First-principles data

isolated system of one neutral silicon atom and one neutral yttrium atom, lowest electronic state found, relative to the separate atoms
functional: scalar-relativistic CCSD(T)
remark: not checked against measurements
interaction energy (1.2 Å apart): 49.63 eV
interaction energy (1.3 Å apart): 32.27 eV
interaction energy (1.4 Å apart): 20.93 eV
interaction energy (1.8 Å apart): 2.782 eV
interaction energy (2 Å apart): -0.030 eV
interaction energy (2.2 Å apart): -1.229 eV